Simulation summary

Calculations on the CdCl4Na2 (111) surface (#55) (outermost layer Cl, subsurface Cl and Na) with DFT-r2SCAN yield a mean of the two principal surface stresses (tension positive) of 0.2 N/m.

With DFT-r2SCAN, we obtain for the GeOSc (101) surface (#129) (outermost layer GeO, subsurface Sc) a mean of the two principal surface stresses (tension positive) of 1.9 N/m.

Calculations on the (110) surface of Y4CN (Imma) (ending in Y4CN over Y4CN) with DFT-r2SCAN yield a mean of the two principal surface stresses (tension positive) of 1.3 N/m.

With DFT-r2SCAN, we obtain for the BaO6Ta2 (100) surface (#51) (outermost layer half a plane of BaO, subsurface O) a mean of the two principal surface stresses (tension positive) of 1.0 N/m.

Calculations on the Mg2PtSr (001) surface (#63) (outermost layer Mg, subsurface SrPt) with DFT-r2SCAN yield a mean of the two principal surface stresses (tension positive) of 0.8 N/m.

With DFT-r2SCAN, we obtain for the Ni2Pt (100) surface (#12) (outermost layer NiPt, subsurface 2 Ni) a mean of the two principal surface stresses (tension positive) of 2.7 N/m.

With DFT-r2SCAN, we obtain for the Pd9Te4 (001) surface (#14) (outermost layer Pd, subsurface Pd and Pd) a mean of the two principal surface stresses (tension positive) of -0.4 N/m.

Calculations on the AsCuLi2 (10-10) surface (#194) (outermost layer half a plane of Cu, subsurface Li2As) with DFT-r2SCAN yield a mean of the two principal surface stresses (tension positive) of -0.1 N/m.

Calculations on the Ag4F2O (001) surface (#12) (outermost layer half a plane of O, subsurface Ag) with DFT-r2SCAN yield a mean of the two principal surface stresses (tension positive) of 0.4 N/m.

With DFT-r2SCAN, we obtain for the Ga3Ti5 (0001) surface (#193) (outermost layer half a plane of Ti, subsurface Ti3Ga3) a mean of the two principal surface stresses (tension positive) of 0.8 N/m.

Calculations on the O6Sb2U (101) surface (#12) (outermost layer O (out of SbO2), subsurface O, SbO (out of SbO2) and U) with r²SCAN+rVV10 yield a mean of the two principal surface stresses (tension positive) of 0.2 N/m.

With DFT-r2SCAN, we obtain for the orthorhombic GePd (101) surface (outermost layer Ge, subsurface Ge and 2 Pd) a mean of the two principal surface stresses (tension positive) of 2.3 N/m.